Simulation summary

Q: What does r2SCAN give for an O vacancy with added NH near the interface of amorphous La₂O₃ on amorphous SiO₂ (at a depth of 0.5 Å in amorphous La₂O₃ from interface 1) (remark: one site in one model; a nearby site is lower; a lower state of another sort isn't counted; a lower structure may be missing; the passivant doesn't stay bonded at the defect; its depth differs with its charge; not checked against measurements)?
A: The binding energy (positive if bound) relative to a free NH radical (charge +2 before and after) is 5.77 eV.

Task: estimate the HSE06 result for an O vacancy with added NH near the interface of amorphous SiO₂ on amorphous InGaZnO₄ (at a depth of 0.3 Å in amorphous SiO₂ from interface 1) (remark: one site in one model; a nearby site is lower; a lower state of another sort isn't counted; not checked against measurements).
Answer: binding energy (positive if bound) relative to a free NH radical (Fermi level at the CBM of amorphous InGaZnO4) 5.77 eV